Calculated properties

* Mo₂IrNi (space group Pmmm): PBEsol transverse speed of sound in a polycrystal 3.281 km/s, elastic Debye temperature 455.2 K
* Mg₂CdZnO₄ (space group Cm): PBEsol transverse speed of sound in a polycrystal 2.664 km/s, elastic Debye temperature 381.9 K
* La₄Rh₄AgAu (space group C2/m): PET-OMat-S (machine-learned potential) transverse speed of sound in a polycrystal 1.374 km/s, elastic Debye temperature 160.9 K
* CaBr₂Cl₂ (space group P1̄): PET-MAD-S 1.6 (machine-learned potential) transverse speed of sound in a polycrystal 1.479 km/s, elastic Debye temperature 159.3 K
* GaPOTeSe₂ (space group P1): PBEsol transverse speed of sound in a polycrystal 1.793 km/s, elastic Debye temperature 202.8 K
* CrPdFeNi₃ (space group R3m): PET-OMat-S (machine-learned potential) (remark: not the ground state) transverse speed of sound in a polycrystal 2.874 km/s, elastic Debye temperature 412.9 K
* SrEuIr₄Ge₄ (space group Cmmm): MACE-MPA-0 (machine-learned potential) transverse speed of sound in a polycrystal 2.218 km/s, elastic Debye temperature 273.3 K
* SnHf₂SiO₈ (space group Immm): PBEsol transverse speed of sound in a polycrystal 3.577 km/s, elastic Debye temperature 531.9 K
* Sr2AgMg (space group Amm2): HSE06 transverse speed of sound in a polycrystal 1.662 km/s, elastic Debye temperature 166.8 K
* Ti₂SnGeO₈ (space group Cmmm): PBEsol transverse speed of sound in a polycrystal 4.480 km/s, elastic Debye temperature 677.0 K
* Sn₂HfSiO₈ (space group Cmm2): PBEsol transverse speed of sound in a polycrystal 3.925 km/s, elastic Debye temperature 584.2 K
* AuSbO2 (space group P21/m): HSE06 (remark: doubtful: it relaxed to a cell whose proportions differ from the given one's by over 8%) transverse speed of sound in a polycrystal 1.210 km/s, elastic Debye temperature 155.5 K
* Zn₂Sn₂Bi₂PAs (space group P1): PET-MAD-S 1.6 (machine-learned potential) transverse speed of sound in a polycrystal 1.992 km/s, elastic Debye temperature 215.6 K
* SrLuCuSe₂S (space group Cmc2₁): PET-OMAD-S (machine-learned potential) transverse speed of sound in a polycrystal 2.114 km/s, elastic Debye temperature 248.5 K
* PbTa₂O₆ (space group C2/m): PBEsol transverse speed of sound in a polycrystal 2.389 km/s, elastic Debye temperature 323.7 K
* Mg₂CdZnSe₄ (space group Cm): HSE06 transverse speed of sound in a polycrystal 2.082 km/s, elastic Debye temperature 234.3 K